Calculated properties

formula & symmetry & system & functional & remark & formation energy [eV/atom] & observed \\
\hline
Sn$_{3}$Nb$_{2}$S$_{6}$Se$_{4}$ & P3m1, no. 156 & - & rev-vdW-DF2 & - & -0.6 & - \\
IrCrCaGe$_{2}$ & I-4m2, no. 119 & - & DFT (PBEsol) & - & -0.5 & - \\
AgCu$_{3}$ & Pmmn, no. 59 & - & DFT (PBEsol) & - & 0.1 & - \\
C$_{14}$H$_{14}$N$_{4}$O$_{6}$ & P-1, no. 2 & - & SOGGA & doubtful: it includes the strain energy of another functional's geometry & -0.4 & - \\
NiGe & F-43m, no. 216 & - & MACE-MPA-0 (machine-learned potential) & - & 0.3 & - \\
LuSrF$_{5}$ & Immm, no. 71 & - & DFT (r2SCAN) & - & -4.2 & - \\
Sn$_{6}$CoLa & P4/mmm, no. 123 & - & hybrid DFT (HSE06) & - & 0.0 & - \\
Al$_{2}$Hf$_{2}$C$_{3}$ & C2/m, no. 12 & - & WC & doubtful: it includes the strain energy of another functional's geometry & -0.4 & - \\
Ag$_{2}$B$_{2}$SSe$_{3}$ & C2, no. 5 & C2 ordering, 33% unlike pairs & DFT (PBEsol) & - & -0.1 & - \\
InCu$_{4}$La & Cmmm, no. 65 & - & DFT (r2SCAN) & - & -0.2 & - \\
L12 Cu$_{3}$Au & - & - & rev-vdW-DF2 & - & 0.0 & formation enthalpy = -26.8 kJ/mol (L12) \\
MgAg2Cd & P4/mmm & - & DFT (PBEsol) & - & -0.2 & - \\